Calculations on the trigonal tellurium (0001) surface [P3$_1$21] (13.9 Å thin film) with PBE+SOC (remark: doubtful: it includes the strain energy of another functional's geometry) yield a surface energy of 0.5 J/m².
With PET-OMAD-S (machine-learned potential), we obtain for the hcp iron (10-11) surface [P6$_3$/mmc] (7.5 Å thin film) a surface energy of 3.2 J/m². In experiments on Fe (Im-3m), the mean surface energy is 2.1 J/m² (generally measured just below the melting point).
Calculations on the ordered NaCl$_{0.6}$I$_{0.4}$ (100) surface [C2/m] (12.3 Å thin film) with PET-OMat-S (machine-learned potential) yield a surface energy of 0.2 J/m².
With PBE, we obtain for the Zn$_2$HgCd$_2$S$_5$ (11-20) surface [R3m] (6.1 Å thin film) a surface energy of 0.3 J/m².
Calculations on the (111) surface of NaTl-type LiZn [Fd-3m] (10.7 Å film) with PBE yield a surface energy of 0.7 J/m².
With SevenNet-l3i5 (machine-learned potential), we obtain for the Cr$_2$VO$_6$ (001) surface [P4$_2$/mnm] (4.3 Å thin film) a surface energy of 1.8 J/m².
With PET-MAD-S 1.6 (machine-learned potential), we obtain for the Bi$_2$Se (10-10) surface [P-3m1] (10.8 Å thin film) a surface energy of 0.4 J/m².
Calculations on the L12 FePt$_3$ (111) surface [Pm-3m] (8.9 Å thin film) with vdW-DF-cx (remark: not the ground state; doubtful: it includes the strain energy of another functional's geometry) yield a surface energy of 2.2 J/m².
Calculations on the fcc copper (110) surface (7.6 Å thin film) with EAM (force field) yield a surface energy of 1.4 J/m². Measurements on Cu (Fm-3m) find a mean surface energy of 1.65 J/m² (solid-vapor).
With PBE, we obtain for the ordered Mg$_{0.5}$Zn$_{0.5}$O (11-20) surface [R3m] (4.9 Å thin film) a surface energy of 1.1 J/m².
With PET-MAD-S 1.6+D3(BJ) (machine-learned potential), we obtain for the (11-20) surface plane of zinc silicon nitride (ZnSiN$_2$) [R3m] (6.1 Å thin film) a surface energy of 1.5 J/m².
With MACE-MPA-0 (machine-learned potential), we obtain for the MnP-type nickel germanide (001) surface (5.7 Å thin film) a surface energy of 1.2 J/m².
With SevenNet-l3i5 (machine-learned potential), we obtain for the (110) surface of anatase TiO2 [I41/amd] (6.7 Å film) a surface energy of 1.2 J/m². In experiments on TiO2 (anatase, I41/amd), the mean surface energy is 0.74 J/m² (anhydrous surface).
Calculations on the PtCo (001) surface [P2/m] (19.4 Å thin film) with PBEsol yield a surface energy of 2.1 J/m².
With LAK, we obtain for the (11-20) surface plane of lanthanum lutetium oxide (LaLuO$_3$) [P3m1] (3.8 Å thin film) (remark: doubtful: it includes the strain energy of another functional's geometry) a surface energy of 1.1 J/m².
With PET-OMAD-S (machine-learned potential), we obtain for the ordered GaP$_{0.5}$As$_{0.5}$ (11-20) surface [P3m1] (3.9 Å thin film) a surface energy of 0.6 J/m².